## amorphous InGaZnO4, O atom (neighbours Zn at 1.86 Å (which has 4 O), Ga at 2.03 Å (6 O), Zn at 2.11 Å (5 O), In at 2.24 Å (6 O)), defect-free, quenched sample 7, 1 eV broadening, energy scale calibrated to ZnO's measured peak
r2SCAN with a full core hole results
remark: not checked against measurements; a learned potential made the glass
O K-edge XANES peak height (absolute cross section, peak 1 of 2): 1.11 Mb
O K-edge absorption cross section at the 2nd of 2 peaks: 0.85 Mb

## amorphous SiO2 film surface with an areal OH density of 4.1/nm², reaction Ru(tmm)(CO)3 → Ru(tmm)(CO)2* + CO (Ru(tmm)(CO)3 = tricarbonyl(trimethylenemethane)ruthenium) at a full inhibitor layer of 1,2,4-triazole (bound by triazole + OH* → C2H2N3* + H2O; 3.4 per nm²), less one molecule per cell,, 1.45 nm² cell
ωB97M-V//r2SCAN+rVV10 results
remark: not checked against measurements; one patch of a glass that a learned potential made; the slab has a lower form
E_TS relative to the separated reactants: 1.09 eV
E_TS − E_IS, with the adsorbed state as initial state (IS): 1.78 eV
transition-state destabilization by the inhibitor (positive if raised), inhibited minus uninhibited surface at their respective best sites: 0.25 eV
ΔE_rxn (separated reactants → adsorbed products): 0.67 eV
reaction energy to the fully separated products, referenced to the separated reactants: 0.96 eV